Simulation summary

Compound & Space group & Functional & Theoretical bandgap [eV] \\
\hline
Ta2VFe3 & R-3m & r2SCAN meta-GGA & 0.00 \\
rhombohedral Cs$_2$Mn(CO$_3$)$_2$ & R$\bar{3}$m & r²SCAN+U & 4.56 \\